Calculated properties

At the GGA-PBEsol level, Ta(110) with Au in a quarter of its top layer (remark: the added element's arrangement is assumed) shows a work function φ of 4.52 eV.
At the ωB97X-D3(BJ) level, gaseous RuOI2 (name: diiodooxoruthenium) (remark: a ground state's spin is unsure) shows an energy of zero-point vibrations of 0.122 eV.
At the HSE06-D3(BJ)//r²SCAN+rVV10 level, the etch step (*O)2SiF2 + HF(g) + HF(g) → (*O)SiF3 + *OH + HF(g) (HF breaking the Si-O back bond, with a second HF as the proton's relay) on α-quartz SiO$_{2}$(0001) with 9.7 Q2 silanols (OH groups) per nm² (in-plane supercell area: 1.44 nm2) (remark: not checked against measurements) shows a co-adsorption energy of both molecules before reaction (negative if bound) of -1.10 eV, an overall reaction energy, separated reactants to separated products of 0.09 eV, a ΔE$_{rxn}$ (separated reactants → separated products, most favourable site found) of -0.27 eV and an E(adsorbed products) − E(separated reactants) of -0.23 eV.
According to HSE, an Al interstitial in rutile TiO$_{2}$ [No. 136] (remark: a lower state may be missing; this method missed its lab check on levels) has an emission linewidth at 300 K for hole capture by the +2 charge state of 0.67 eV.
According to r²SCAN, the fcc Rh(111)/HfN(001)/fcc Rh(111) junction with 4 atomic layers of rock-salt HfN (stack listed bottom to top, 5:3:5 surface unit cells, maximum strain 1.9%, twist between close-packed rows of successive crystals 14° then 14°, leads twinned) (remark: an idealized interface) has a σ$_{Bader}$(Rh, bottom) of -5.7 e/nm², a net sheet charge density of the HfN (Bader partitioning) of 11.4 e/nm² and a net Bader charge per unit area of the upper Rh of -5.7 e/nm².
According to rev-vdW-DF2, a 5-atom Ir cluster on monolayer 1T-PtSe2 (lowest form found, unreacted with the surface) (remark: the same calculation in r2SCAN+rVV10 missed its lab check; rests on an intact structure that is metastable against reacting with the surface) has a cluster binding energy per atom vs. separated adatoms on the surface (positive = bound) of 1.79 eV, an energy required to detach a single atom from the cluster onto the bare surface as an isolated adatom of 2.50 eV, an E/atom above the bulk metal of 2.61 eV and a binding energy per atom relative to free atoms (positive = bound) of 5.10 eV.
At the RPBE//r²SCAN+rVV10 level, a neutral Pb atom on Si's site in Si(001)-(2×1):Cl (2.36 nm² simulation cell) (remark: r2SCAN+rVV10 missed its lab check) shows a segregation energy from the ninth to the top atomic layer, negative if favourable of -0.16 eV, a segregation energy from the ninth to the second atomic layer, negative if favourable of -0.19 eV, a segregation energy from the ninth to the third atomic layer (between the dimer rows), negative if favourable of -0.24 eV, a segregation energy from layer 9 to layer 3 (beneath a dimer row), negative if favorable of 0.03 eV, a segregation energy from the ninth to the fourth atomic layer (between the dimer rows), negative if favourable of -0.23 eV and a ΔE(9→4) under a dimer row, negative when favorable of 0.14 eV.
At the ωB97M-V//ωB97X-D3(BJ) level, the gas-phase dissociation Cu(acac)(NCMe) → Cu(NCMe) + acac (NCMe: acetonitrile, acac: acetylacetonato) (remark: not checked against measurements) shows a BDE(0 K) of 4.14 eV.
According to HSE06 on r²SCAN geometries, a Zn atom (bonded to 4 O; 3.99 Å from the defect) at an O vacancy (charge +2; the missing O was bonded to 1 In, 1 Ga and 1 Zn; nearest metals Zn at 2.4 Å, In at 2.9 Å, Ga at 3.2 Å, Ga at 3.3 Å and Ga at 3.4 Å) in amorphous In-Ga-Zn oxide (In:Ga:Zn = 1:3:2) (remark: such values missed their lab check; a learned potential made the glass) has a ⁶⁷Zn quadrupole coupling C_Q (eQV_zz/h) of 37.7 MHz.
According to r²SCAN, a substitutional Be atom in diamond cubic Si [No. 227] (defect with full tetrahedral symmetry, q = -2) has an average Be–Si bond length (4 bonds of the defect Be, 64-site supercell, single k-point) of 2.213 angstrom and a total spin magnetic moment of 0 μ_B.
According to HSE, P at the Si position adjacent to the N vacancy in β-Si$_{3}$N$_{4}$ (charge -1, spin 1/2, on the N site with 3 Si at a mean 1.74 Å, about C1 symmetry, nucleus: Si with 4 N at 1.72 to 1.74 Å, 5.4 Å from the atom with the most spin) (remark: this charge is never the stable one; the isotropic part lacks core polarization) has an A$_{iso}$(²⁹Si) of -30.4 MHz and an anisotropic ²⁹Si hyperfine constant b (A∥ = a + 2b) of -1.61 MHz.
At the r²SCAN+rVV10 level, hexafluoroacetylacetone (enol) adsorbed on amorphous Si2N2O with 1.7 NH2, 3.4 OH and 3.4 NH per nm² (coverage 0.85 per nm², intact) (remark: one small patch, and a learned potential made the glass; the surface is metastable, as it has a lower form; at best metastable, as a reacted form is lower in r2SCAN+rVV10) shows an E$_{def}$(surface) of 2.22 eV, an adsorbate strain energy (distortion/interaction analysis) of 3.67 eV, an interaction term of the adsorption energy, with adsorbate and surface in their deformed geometries of -6.73 eV and a nonlocal dispersion contribution to the adsorption energy of -0.61 eV.